DFT results

At the r²SCAN+rVV10 level, a surface Ti atom (bonded to 8 Si, and to N of the adsorbate; 0.1 Å below the adsorbate-free surface's top heavy atom) beside intact adsorbed NH on bare (001) surface of C54-TiSi2 (adsorbate coverage of 0.64 per nm²) (remark: the thin slab distorts; the surface is metastable, as it has a lower form) shows a smallest bond length d(Ti–Si) of 2.51 angstrom, a distance from Ti to its farthest bonded Si neighbor of 2.96 angstrom and a r(Ti_surf–N_ads) of 2.53 angstrom.